First-principles data

According to r²SCAN+rVV10//rev-vdW-DF2, the reaction Ru(tmm)(CO)3* + O* → Ru(CO)3* + CH2C(CH2)CH2O* on Ru(0001) (tmm: trimethylenemethane) (remark: this method puts whole depositions too far uphill) has a reaction energy with each species adsorbed separately of 0.10 eV. According to RPBE//rev-vdW-DF2, CH₃OH* → CH₃* + OH* on Mo(110) precovered with 7.1 F atoms/nm² (1.12 nm² cell) (remark: not checked against measurements; the layer rearranges into a higher form than its reference, and a lower one may exist) has a reaction energy with each species adsorbed separately of -0.78 eV.